Simulation summary

Experimentally, ZnS (P63mc) has a density of 4.09 g/cm³ (wurtzite 2H, X-ray density). Experimentally, ZnS (zinc blende, F-43m) has a cohesive energy of 609 kJ/mol. We ran r²SCAN on wurtzite ZnS (P63mc) and found that its ρ_calc is 4.13 g/cm^3 and its cohesive energy is 3.19 eV atom⁻¹.

We ran r²SCAN on Zn4BeS5 (I-4m2) and found that its ρ_calc is 3.87 g/cm^3, its energy relative to competing phases is 22 meV/atom and its cohesive energy is 3.45 eV atom⁻¹.